Simulation summary

| compound | space group | system | functional | remark | surface energy [J/m²] |
|---|---|---|---|---|---|
| monoclinic RuLiO$_3$ (001) | P2$_1$/m | slab thickness = 7.1 Å | mBEEF | doubtful: it includes the strain energy of another functional's geometry | 0.7 |